{"compound": "IrO2", "space_group": "Pa-3", "system": "Se substituting for Ir, 25% Se", "method": "LDA", "mean density of states in a window of roughly ±0.4 eV centred on EF [states/eV per atom]": 0.535}